{"compound": "ordered Ta₀.₅Nb₀.₅C", "space_group": "P-6m2", "method": "PET-OMat-S (machine-learned potential)", "K_0 [GPa]": 272}
{"compound": "β-WSi₂", "method": "DFT-PBEsol", "remark": "doubtful: the gap is so narrow that the bands may be crossed or inverted", "calculated VBM–CBM gap [eV]": 0.0, "experiment": "WSi2 (hexagonal, P6222): band gap = 0.4 eV (film, resistivity vs temperature)"}